Simulation summary

HSE06 hybrid DFT run on monoclinic hafnium(IV) oxide [#14], Sr_Hf–Cu_i center, charge +2, spin 1/2, about C1 symmetry, nucleus: Hf with 7 O at 2.01 to 2.45 Å, 2.04 Å from the atom with the most spin finished: integrated spin magnetization in the atom's Voronoi volume = -0.015 electrons, l = 0 projected spin population in the atom's PAW sphere = -0.001 electrons, atomic p spin population ρ_p (PAW sphere) = -0.001 electrons, d-orbital spin population in the atom's PAW sphere = -0.014 electrons